{"formula": "P on Si's site near the interface of HfO2/SiO2 on Si0.75Ge0.25(001) strained to Si", "case": "2.1 Å into the Si0.75Ge0.25 from interface 1, the upper (001) face of Si0.75Ge0.25 against SiO2", "xc": "HISS", "remark": "one site in one model; shallow levels aren't counted; includes a wider rearrangement of the stack", "stable charge with the Fermi level at the VBM of Si0.75Ge0.25 [e]": 1, "stable charge with the Fermi level at the CBM of Si0.75Ge0.25 [e]": 0.00}
{"formula": "SiO2 on Si0.75Ge0.25(001) strained to Si", "case": "Si dangling bond (backed by two Si and one Ge, a centre of the Pb family) with B in place of the Si near the interface, 0.9 Å into the Si0.75Ge0.25 from interface 1", "xc": "TASK", "remark": "one site in one model; shallow levels aren't counted", "stable charge with the Fermi level at the VBM of Si0.75Ge0.25 [e]": 0.00, "stable charge with the Fermi level at the CBM of Si0.75Ge0.25 [e]": -1}